PBE+D3(BJ) run on HfSTe (P63mc), sheet, 3 layers finished: density of states within about 0.2 eV of the Fermi energy = 0.299 states/eV per atom
PBEsol run on orthorhombic intermetallic Cu2NiSn (Cmcm, #63) finished: density of states within about 0.2 eV of the Fermi energy = 0.449 states/eV per atom
PBEsol run on orthorhombic FeNbO4 (iron niobium oxide) (Cmmm, #65), (100) facet, 13.0 Å film (remark: not the ground state) finished: density of states within about 0.2 eV of the Fermi energy = 0.467 states/eV per atom, electron spin polarization in an energy window around EF = -57.87 %, largest local spin magnetic moment μ_spin = 3.795 μ_B
PBE+D3(BJ) run on MoPBr (R3m) finished: density of states within about 0.2 eV of the Fermi energy = 0.178 states/eV per atom, mean magnitude of the group velocity on the Fermi surface = 3.172 10⁵ m/s
PBEsol run on Hf3C2N (Immm), (001) surface, 19.4 Å film finished: density of states within about 0.2 eV of the Fermi energy = 0.255 states/eV per atom
PW91 run on B2 AlPd (Pm-3m), (110) surface, 10.8 Å film finished: density of states within about 0.2 eV of the Fermi energy = 0.341 states/eV per atom
LDA run on hcp Cu finished: density of states within about 0.2 eV of the Fermi energy = 0.304 states/eV per atom
PBE run on rhombohedral CdSnSb2 (cadmium tin antimonide) (R3m, #160), (11-20) facet, 7.1 Å film finished: density of states within about 0.2 eV of the Fermi energy = 0.547 states/eV per atom
PBEsol run on orthorhombic intermetallic Au4Ag (001) (Immm, #71), 22.1 Å film finished: density of states within about 0.2 eV of the Fermi energy = 0.277 states/eV per atom
PBE run on rhombohedral CoNiSi4 (cobalt nickel silicide) (R-3m, #166), (11-20) facet, 5.6 Å film finished: density of states within about 0.2 eV of the Fermi energy = 0.568 states/eV per atom
r2SCAN run on trigonal intermetallic PdAuSn2 (10-10) (P-3m1, #164), 14.6 Å film (remark: doubtful: the k-mesh, or the interpolation on it, may be too coarse) finished: density of states within about 0.2 eV of the Fermi energy = 0.423 states/eV per atom
LDA run on orthorhombic PtSi (010), 3.6 Å film finished: density of states within about 0.2 eV of the Fermi energy = 0.628 states/eV per atom
PBEsol run on PdNiSi2 (Pmn21) finished: density of states within about 0.2 eV of the Fermi energy = 0.290 states/eV per atom
LDA run on orthorhombic As (Cmce, #64), two-dimensional (2D) nanosheet, 4 layers finished: density of states within about 0.2 eV of the Fermi energy = 0.069 states/eV per atom
vdW-DF-cx run on hcp Ni (10-10) (P6_3/mmc, #194), 8.5 Å film finished: density of states within about 0.2 eV of the Fermi energy = 1.789 states/eV per atom, electron spin polarization in an energy window around EF = -80.22 %, largest local spin magnetic moment μ_spin = 0.677 μ_B
PBEsol run on monoclinic Zr3MoC4 (zirconium molybdenum carbide) (C2/m, #12), (010) facet, 4.9 Å film finished: density of states within about 0.2 eV of the Fermi energy = 0.438 states/eV per atom